α-cristobalite SiO2(101) at a hydroxyl coverage of 4.9 nm⁻² (one OH per silanol Si), reaction Si-O-H* + InMe3 → Si-O-InMe2* + CH4 (next cycle's ligand exchange; following O-H* + SiCl4 → O-SiCl3* + HCl and then O-SiCl3* + H2O → O-SiCl2(OH)* + HCl and then O-SiCl2(OH)* + H2O → O-SiCl(OH)2* + HCl and then O-SiCl(OH)2* + H2O → O-Si(OH)3* + HCl; the grafted Si is bonded to one O of the surface), simulation cell of area 1.63 nm² by r²SCAN+rVV10 => highest occupied orbital energy E_HOMO of the unreacted slab (vacuum level at zero) -7.95 eV, slab LUMO energy relative to vacuum before the reaction step -1.39 eV, outward dipole change Δμ per cell (TS − initial surface) -0.02 e Å